Computed values

| Compound | Symmetry | Theory | Result |
|---|---|---|---|
| Sc3Cu4Sn4 | Immm | r²SCAN | R at λ = 450 nm 52 %; R at λ = 550 nm 53 %; R at λ = 633 nm 53 %; R at λ = 650 nm 53 % |
| Ca2NiRhSn4 | Amm2 | r²SCAN | Im ε_inter at ħω = 3 eV 14; Im ε_inter at ħω = 5 eV 8.0 |